Calculated properties

SiGeO4 (Cmmm), (010) slab, 12.3-Å-thick slab by rigid-ion Morse (force field) -> surface energy per unit area 1.85 J m⁻²
LaIr2PdAl4 (R-3m), (10-10) surface, 3.7 Å film by HSE06 (remark: doubtful) -> mean density of states in a window of roughly ±0.2 eV centred on E_F 0.430 states/eV per atom